Simulation summary

crystal, space group, system, theory, result
Ti2MoHf3N6, C2/m, -, DFT-LDA, N(E) within ~0.4 eV of E_F 0.428 states/eV per atom
CuCo, P4/mmm, -, DFT (PBE), N(E) within ~0.4 eV of E_F 1.034 states/eV per atom; spin polarisation in the vicinity of the Fermi level -66.43 %; largest on-site spin moment 1.642 μB
Nb2HfSr3O9, P4/mmm, -, LAK, N(E) within ~0.4 eV of E_F 0.172 states/eV per atom
PbSiGe2, P3m1, -, r2SCAN+rVV10, N(E) within ~0.4 eV of E_F 0.141 states/eV per atom
VZr3Hf2N6, C2, -1.5% uniaxial strain along [010], r2SCAN meta-GGA, N(E) within ~0.4 eV of E_F 0.362 states/eV per atom; energy relative to the unstrained structure 2.705 meV per atom; applied uniaxial stress (σ > 0 for tension) -5.167 GPa
beta-pyrochlore Os2CsO6, -, +2% uniaxial strain along [001], DFT (PBE), N(E) within ~0.4 eV of E_F 0.657 states/eV per atom; energy relative to the unstrained structure 3.192 meV per atom; applied uniaxial stress (σ > 0 for tension) 3.559 GPa
Sb2PCl, P3m1, at 6 GPa, PW91, N(E) within ~0.4 eV of E_F 0.317 states/eV per atom
TiNb3O8, P-43m, on the lattice of Hf3TiO8, rSCAN, N(E) within ~0.4 eV of E_F 0.599 states/eV per atom